Simulation summary

crystal, case, functional, remark, result
tetragonal (P42/nmc) HfO2 with Sr on 6.25% of the cation sites and Mo on 6.25% of the cation sites, "stress-free, one quasi-random Hf28Sr2Mo2O64 cell", DFT-LDA, "the same calculation in r2SCAN+rVV10 missed its lab check; the tetragonal cell is distorted, and is tetragonal only on average", "mean static relative permittivity at constant strain 30.9; lowest principal static κ at fixed strain 25.1; intermediate principal low-frequency dielectric constant at constant strain, ionic plus electronic 30.3; largest principal low-frequency dielectric constant, clamped (fixed strain) 37.3"
tetragonal (P42/nmc) Hf0.5Zr0.5O2 with Ho on 12.5% of the cation sites and compensating vacancies on 3.12% of the O sites, "stress-free, one quasi-random Hf14Zr14Ho4O62 cell", HSE06 hybrid DFT, "the same calculation in r2SCAN+rVV10 missed its lab check; the tetragonal cell is distorted, and is tetragonal only on average", "mean static relative permittivity at constant strain 33.6; lowest principal static κ at fixed strain 24.0; intermediate principal low-frequency dielectric constant at constant strain, ionic plus electronic 34.0; largest principal low-frequency dielectric constant, clamped (fixed strain) 42.7"
polar orthorhombic (Pca21) HfO2 with N on 3.12% of the anion sites and compensating vacancies on 1.56% of the O sites, "(001) film at 0% biaxial strain, Hf32O61N2 cell", r2SCAN+rVV10, not checked against measurements, "mean static relative permittivity at constant strain 20.8; static dielectric constant normal to the film at fixed strain 21.6; mean electronic dielectric constant 4.80; static dielectric constant along the long a axis at fixed strain 18.8; clamped static relative permittivity along b 21.9; εcc(0) at fixed strain, c being the polar axis 21.6"
"La,P-codoped polar orthorhombic HfO2 (Pca2₁) with 3.12% La and 3.12% P on the cation sites", "fully relaxed Hf30LaPO64 supercell, one special quasi-random structure", DFT-LDA, -, "mean static relative permittivity at constant strain 22.3; static dielectric constant along the long a axis at fixed strain 19.5; clamped static relative permittivity along b 24.5; εcc(0) at fixed strain, c being the polar axis 22.8"
monoclinic (P21/c) Hf0.25Zr0.75O2 with Si on 3.12% of the cation sites, "stress-free, one quasi-random Zr24Hf7SiO64 cell", HSE06 hybrid DFT, -, "mean static relative permittivity at constant strain 18.4; lowest principal static κ at fixed strain 15.6; intermediate principal low-frequency dielectric constant at constant strain, ionic plus electronic 18.8; largest principal low-frequency dielectric constant, clamped (fixed strain) 20.6"
"La,V-codoped polar orthorhombic ZrO2 (Pca2₁) with 9.38% La and 9.38% V on the cation sites", "fully relaxed Zr26La3V3O64 supercell, one special quasi-random structure", r2SCAN meta-GGA, the polar phase is strongly distorted, "mean static relative permittivity at constant strain 36.0; static dielectric constant along the long a axis at fixed strain 24.2; clamped static relative permittivity along b 36.1; εcc(0) at fixed strain, c being the polar axis 47.9"
"Pca2₁ HfO2 with 12.5% La on cation sites, compensated by vacancies on 3.12% of O sites", "(001) film, biaxial strain ε = +2%, one quasi-random cation arrangement in a Hf28La4O62 cell", DFT-LDA, not checked against measurements; the polar phase is strongly distorted, "mean static relative permittivity at constant strain 25.8; static dielectric constant normal to the film at fixed strain 27.6; mean electronic dielectric constant 5.06; static dielectric constant along the long a axis at fixed strain 22.4; clamped static relative permittivity along b 27.3; εcc(0) at fixed strain, c being the polar axis 27.6"
"perovskite BaTiO3:Ca,Zr (1 Ca_Ba + 1 Zr_Ti per 8 f.u.)", "single quasirandom supercell, lattice fixed at its zero-stress parameters, R3m phase, a ≤ b ≤ c in pseudocubic notation, single-domain state at 0 K", DFT-LDA, "the same calculation in r2SCAN+rVV10 missed its lab check; the cell is polar, so this may be a frozen ferroelectric's response", isotropic average of the static dielectric tensor 74.0; static dielectric constant ε0 in the a direction 74.0; static κ along the b axis 74.0; static εr along c 74.0